Calculated properties

Formula, Space group, Method, Result
triclinic AlGa7O12, "P-1, triclinic", DFT-r2SCAN, m*_DOS (electrons) 0.28 m_0; effective conduction band density of states (300 K) 3.8e+18 cm^-3; energy separation to the next conduction band 2.89 eV; mh* 4.2 m_0; valence-band density-of-states effective mass 6.3 m_0; hole effective density of states (Nv) at 300 K 4e+20 cm^-3
Li2PdRhF8, Cmmm, DFT-r2SCAN, m*_DOS (electrons) 3.0 m_0; effective conduction band density of states (300 K) 1.3e+20 cm^-3; splitting between the lowest CB and the next like-spin CB 1.83 eV; energy of the opposite-spin conduction band minimum above the CBM 0.42 eV; mh* 16 m_0; valence-band density-of-states effective mass 13 m_0
monoclinic HgLiKSe2, "C2/m, monoclinic", r2SCAN+rVV10, m*_DOS (electrons) 0.21 m_0; effective conduction band density of states (300 K) 2.4e+18 cm^-3; energy separation to the next conduction band 1.26 eV; mh* 1.2 m_0; valence-band density-of-states effective mass 2.4 m_0; hole effective density of states (Nv) at 300 K 9.6e+19 cm^-3
monoclinic CeCm3(PO4)4, "Cm, monoclinic", r2SCAN+U, m*_DOS (electrons) 15 m_0; effective conduction band density of states (300 K) 1.4e+21 cm^-3; splitting between the lowest CB and the next like-spin CB 0.06 eV; energy of the opposite-spin conduction band minimum above the CBM 0.51 eV; valence-band density-of-states effective mass 21 m_0; hole effective density of states (Nv) at 300 K 2.4e+21 cm^-3